Calculated properties

* HfMoN (P3m1): SevenNet-l3i5 (machine-learned potential) bulk modulus 280 GPa
* Ba3PbF8 (Pm-3m): BLYP volume 21 Å³ per atom